Simulation summary

Q: What does vdW-DF2 give for a W-on-Pt substitution in NiAs-type PtSn (P63/mmc) (1 out of 16) (remark: doubtful: it includes the strain energy of another functional's geometry)?
A: The substitution energy is 2.66 eV.

Q: What does SG4 give for an Al-on-In substitution (site 1 of 2) in CdIn2S2Se2 (C2) (1 out of 10) (remark: doubtful: it includes the strain energy of another functional's geometry)?
A: The substitution energy is -0.97 eV.

Q: What does DFT (PBEsol) give for a Cd-on-Zn substitution (site 3 of 3) in Ti-Zn-Sn compound Ti2Zn5Sn (Pbam) (1 out of 20)?
A: The substitution energy is 0.44 eV.

Q: What does DFT (r2SCAN) give for a Mo-on-Nb substitution in Mg3Nb6O11 (magnesium niobium oxide) (P-3m1) (1 out of 12)?
A: The substitution energy is 1.48 eV.

Q: What does DFT (PBEsol) give for a Pb-on-Ga substitution in Ti-Co-Pd-Ga compound TiCoPdGa (I-4m2) (1 out of 8)?
A: The substitution energy is 2.00 eV.

Task: estimate the PET-MAD-S 1.6 (machine-learned potential) result for an Y-on-Ba substitution in BaZrO3 (barium zirconium oxide) (I4/mcm) (1 out of 8).
Answer: substitution energy 0.73 eV

Task: estimate the SevenNet-0 (machine-learned potential) result for a Te-on-As substitution (site 3 of 3) in Al7N2As5 (Cm) (1 out of 10).
Answer: substitution energy 0.18 eV

Task: estimate the DFT (PBEsol) result for Hf substituting for Sc in Sc4Zr (C2/m) (1 in 24).
Answer: substitution energy 0.05 eV

Q: What does hybrid DFT (HSE06) give for a Hg-on-In substitution in Ca-In compound Ca5In2 (C2/c) (1 out of 8)?
A: The substitution energy is 0.25 eV.

Q: What does hybrid DFT (HSE06) give for an Al-on-Si substitution (next to 4 Ir and 1 Si) in La2Ir3RhSi4 (lanthanum iridium rhodium silicide) (C222) (1 out of 12)?
A: The substitution energy is 0.39 eV.

Q: What does DFT (PBEsol) give for a Nb-on-Bi substitution in rhombohedral BiFeO3 (R3c) (1 out of 8) (remark: doubtful)?
A: The substitution energy is -2.53 eV.

Q: What does hybrid DFT (HSE06) give for a Cl-on-Se substitution in a sheet of PtTa2S4Se2 (1 out of 10) (remark: doubtful: it includes the strain energy of another functional's geometry)?
A: The substitution energy is -0.17 eV.

Q: What does DFT (r2SCAN) give for an Ag-on-Ca substitution in CaZnO2 (calcium zinc oxide) (Pnma) (1 out of 8)?
A: The substitution energy is 6.98 eV.

Task: estimate the DFT (r2SCAN) result for a Pb-on-Ga substitution in ordered Zr2Ga0.5Al0.5 (P4/mcc) (1 out of 4).
Answer: substitution energy 0.72 eV

Q: What does rev-vdW-DF2 give for Ir substituting for Si in NiSi2 (Fm-3m) (1 in 16) (remark: doubtful: it includes the strain energy of another functional's geometry)?
A: The substitution energy is 0.29 eV.

Task: estimate the DFT (PBEsol) result for a Zr-on-Ca substitution in ordered Ba0.5Ca0.5Au (P4/mmm) (1 out of 8).
Answer: substitution energy 0.77 eV

Task: estimate the AM05 result for Mg substituting for Pt in Pt2B (P63/mmc) (1 in 16) (remark: doubtful: it includes the strain energy of another functional's geometry).
Answer: substitution energy -1.05 eV

Task: estimate the hybrid DFT (HSE06) result for Rh substituting for Pt in Ba4PtO6 (R-3c) (1 in 4) (remark: doubtful: it includes the strain energy of another functional's geometry).
Answer: substitution energy -0.30 eV

Task: estimate the r²SCAN+SOC result for a Cd-on-Al substitution (next to 10 Al and 2 Si) in Al8Si (aluminum silicide) (I4/mmm) (1 out of 64) (remark: doubtful: it includes the strain energy of another functional's geometry).
Answer: substitution energy 0.82 eV

Q: What does N12 give for a Pb-on-Ga substitution (site 2 of 3) in Mg-Ni-Ga compound Mg2NiGa8 (Cmmm) (1 out of 24) (remark: doubtful: it includes the strain energy of another functional's geometry)?
A: The substitution energy is 0.96 eV.

Q: What does hybrid DFT (HSE06) give for a Lu-on-Y substitution (next to 6 Zn) in Y-Zn-Sn compound YZnSn (P63/mmc) (1 out of 12)?
A: The substitution energy is 0.39 eV.

Q: What does DFT (r2SCAN) give for an Al-on-Sn substitution in Au-Ag-In-Sn compound Au7AgIn2Sn2 (C2/m) (1 out of 4)?
A: The substitution energy is 0.16 eV.

Q: What does DFT-LDA give for Se substituting for O (site 5 of 5) in monoclinic Y2O3 (C2/m) (1 in 18) (remark: doubtful: it includes the strain energy of another functional's geometry)?
A: The substitution energy is 5.08 eV.

Task: estimate the MACE-MPA-0+D3(BJ) (machine-learned potential) result for a P-on-S substitution (site 4 of 4) in W2VReS8 (tungsten vanadium rhenium sulfide) (Pmm2) (1 out of 16).
Answer: substitution energy 1.09 eV